Calculated properties

crystal & case & theory & remark & result \\
\hline
Cu_3 on TiN(111) with the next N plane completely substituted by O & lowest-energy structure lying parallel to the surface & r²SCAN+rVV10 & an idealized termination & shortest Cu-Cu distance within the cluster 2.31 Å; shortest distance to a surface O atom 1.92 Å; net Bader charge on the cluster 0.98 e; net Hirshfeld spin moment on the cluster 0.0 μB; adhesion energy against the free cluster frozen in this shape (positive if bound) 3.42 eV \\
Cu 3-atom cluster on dimerized Si(100)-(2×1) carrying a single H on every dimer atom & lowest-energy structure lying parallel to the surface & r²SCAN+rVV10 & the flat form isn't level & shortest Cu-Cu distance within the cluster 2.34 Å; shortest distance to a surface H atom 1.68 Å; net Bader charge on the cluster 0.08 e; net Hirshfeld spin moment on the cluster 0.1 μB; adhesion energy against the free cluster frozen in this shape (positive if bound) 4.04 eV \\